Formula & Symmetry & Functional & Result \\
\hline
Na5CN2 & R-3m & r²SCAN & width of the transparency window above the lowest plasmon 7.60 eV; width of the energy window where the principal components of Re ε differ in sign 0.57 eV; C* 9; color coordinate L* 91; redness (a*) -6; CIELAB b* 7 \\
Ac1 S1 Te1 & No. 139 & r²SCAN & width of the transparency window above the lowest plasmon 0.51 eV; width of the energy window where the principal components of Re ε differ in sign 1.99 eV; C* 55; color coordinate L* 79; redness (a*) -7; CIELAB b* 55 \\
Nb1 O4 Ta1 & No. 65 & r2SCAN+rVV10 & width of the transparency window above the lowest plasmon 0.87 eV; width of the energy window where the principal components of Re ε differ in sign 1.59 eV; C* 2; color coordinate L* 66; redness (a*) 1; CIELAB b* 1 \\
Cs2Ag3BH4 & R3m & r2SCAN+rVV10 & width of the transparency window above the lowest plasmon 0.58 eV; width of the energy window where the principal components of Re ε differ in sign 1.46 eV; C* 25; color coordinate L* 79; redness (a*) -5; CIELAB b* 24 \\
N5 Ta4 & No. 87 & r²SCAN & width of the transparency window above the lowest plasmon 0.00 eV; color coordinate L* 85; lowest plasma energy ħω_p over all polarisations 2.97 eV \\
Al2 C2 Th1 & No. 194 & r²SCAN & width of the transparency window above the lowest plasmon 0.13 eV; width of the energy window where the principal components of Re ε differ in sign 0.00 eV; C* 12; color coordinate L* 69; redness (a*) 9; CIELAB b* 8 \\
SbI2F6 & Fmmm & r²SCAN & width of the transparency window above the lowest plasmon 2.59 eV; width of the energy window where the principal components of Re ε differ in sign 3.88 eV; C* 3; color coordinate L* 67; redness (a*) 1; CIELAB b* 2 \\
SrHg & Pm-3m & r²SCAN & width of the transparency window above the lowest plasmon 0.00 eV; width of the energy window where the principal components of Re ε differ in sign 0.00 eV; color coordinate L* 86; lowest plasma energy ħω_p over all polarisations 5.43 eV; plasmonic quality factor −ε$_{1}$/ε$_{2}$ at 633 nm 1.28; visible light transmittance of a 10 nm thick film 49 % \\
Ac5 K1 S6 Te6 & No. 25 & r2SCAN+rVV10 & width of the transparency window above the lowest plasmon 0.00 eV; width of the energy window where the principal components of Re ε differ in sign 2.16 eV; C* 48; color coordinate L* 78; redness (a*) -1; CIELAB b* 48 \\
tantalum tetratelluride (TaTe$_{4}$) & No. 124 & r²SCAN & width of the transparency window above the lowest plasmon 0.09 eV; width of the energy window where the principal components of Re ε differ in sign 0.09 eV; C* 1; color coordinate L* 72; redness (a*) -1; CIELAB b* 0.00 \\
Cl6 Mg3 Tl2 & No. 164 & r2SCAN+rVV10 & width of the transparency window above the lowest plasmon 4.73 eV; width of the energy window where the principal components of Re ε differ in sign 1.88 eV; C* 16; color coordinate L* 67; redness (a*) 10; CIELAB b* 13 \\
Lu3B2N3 & Cmmm & r²SCAN & width of the transparency window above the lowest plasmon 0.00 eV; width of the energy window where the principal components of Re ε differ in sign 0.83 eV; C* 12; color coordinate L* 52; redness (a*) -1; CIELAB b* -12 \\
half-Heusler MgAuSn & - & r²SCAN & width of the transparency window above the lowest plasmon 0.00 eV; width of the energy window where the principal components of Re ε differ in sign 0.00 eV; C* 42; color coordinate L* 59; redness (a*) 39; CIELAB b* -15 \\
BaPdP & P63/mmc & r²SCAN & width of the transparency window above the lowest plasmon 0.00 eV; width of the energy window where the principal components of Re ε differ in sign 0.56 eV; C* 10; color coordinate L* 74; redness (a*) -3; CIELAB b* 9 \\
Cl2 P1 Y2 & No. 166 & r2SCAN+rVV10 & width of the transparency window above the lowest plasmon 0.45 eV; width of the energy window where the principal components of Re ε differ in sign 1.42 eV; C* 16; color coordinate L* 52; redness (a*) -10; CIELAB b* -12 \\
Bi1 Li2 Pb1 & No. 225 & r2SCAN+rVV10 & width of the transparency window above the lowest plasmon 0.00 eV; width of the energy window where the principal components of Re ε differ in sign 0.00 eV; C* 1; color coordinate L* 95; redness (a*) -1; CIELAB b* 1 \\
F2 O1 W1 & No. 12 & r2SCAN+rVV10 & width of the transparency window above the lowest plasmon 1.01 eV; width of the energy window where the principal components of Re ε differ in sign 2.21 eV; C* 3; color coordinate L* 74; redness (a*) 0.00; CIELAB b* -3 \\
Bi2 Li3 Pd2 & No. 115 & r²SCAN & width of the transparency window above the lowest plasmon 0.00 eV; width of the energy window where the principal components of Re ε differ in sign 0.00 eV; C* 54; color coordinate L* 79; redness (a*) 15; CIELAB b* 52 \\
3R-calcium disilicide & No. 166 & r2SCAN+rVV10 & width of the transparency window above the lowest plasmon 0.09 eV; width of the energy window where the principal components of Re ε differ in sign 0.08 eV; C* 5; color coordinate L* 71; redness (a*) -1; CIELAB b* -5 \\
Au1 Cs1 Rb1 & No. 62 & r²SCAN & width of the transparency window above the lowest plasmon 0.00 eV; width of the energy window where the principal components of Re ε differ in sign 0.00 eV; C* 48; color coordinate L* 54; redness (a*) 34; CIELAB b* 34 \\
Al3 Ga2 Pt3 Si1 & No. 119 & r²SCAN & width of the transparency window above the lowest plasmon 0.00 eV; width of the energy window where the principal components of Re ε differ in sign 0.00 eV; C* 45; color coordinate L* 91; redness (a*) -9; CIELAB b* 44 \\
Ca7 K1 & No. 225 & r²SCAN & width of the transparency window above the lowest plasmon 0.17 eV; width of the energy window where the principal components of Re ε differ in sign 0.00 eV; C* 8; color coordinate L* 91; redness (a*) -2; CIELAB b* 7 \\
B1 C1 Li2 & No. 194 & r2SCAN+rVV10 & width of the transparency window above the lowest plasmon 0.37 eV; width of the energy window where the principal components of Re ε differ in sign 1.33 eV; C* 68; color coordinate L* 82; redness (a*) -14; CIELAB b* 66 \\
Br2 Lu1 & No. 164 & r2SCAN+rVV10 & width of the transparency window above the lowest plasmon 2.59 eV; width of the energy window where the principal components of Re ε differ in sign 1.74 eV; C* 60; color coordinate L* 63; redness (a*) 22; CIELAB b* 55 \\